Simulation summary

(dimethylamino)trimethylsilane adsorbed on clean Ni(100), undissociated, 1.04 molecules/nm² | rev-vdW-DF2 | shortest N(adsorbate)-Ni(surface) bond length 2.15 angstrom